Simulation summary

crystal; symmetry; system; theory; result
CaGaSiH; P3m1; -3% biaxial strain in the (0001) plane; DFT (PBEsol); calculated Eg^dir 1.345 eV
TaRhRu2; P4/mmm; -; RPBE; "near-Fermi-level density of states (DOS, window half-width ≈ 0.2 eV) 1.024 states/eV per atom; average band velocity magnitude at EF 4.423 10⁵ m/s"
Ti2NbCN2; I4mm; -; DFT-LDA; calculated E_gap 0.0 eV
Li2Zn2PN; P-4m2; -; DFT (PBEsol); cell volume per atom 12 Å3/atom